First-principles data

- CoRh (space group Pmma): r2SCAN+SOC magnetocrystalline anisotropy constant 0.47 MJ/m³, E_MCA 0.074 meV per magnetic atom, μ₀H_a 0.88 T, magnetic hardness parameter κ 0.57, upper limit of the energy product 358 kJ/m³
- Ibam Ba2ZnAs2(010)/Fm-3m PbS(100) interface: r2SCAN+rVV10 with HSE06 band edges (remark: this method missed its lab check) E_c(film) - E_c(substrate) 1.13 eV